crystal, space group, theory, atomic volume [Å^3/atom]
GaLaBa2Se5, P-1, r2SCAN+rVV10, 30.4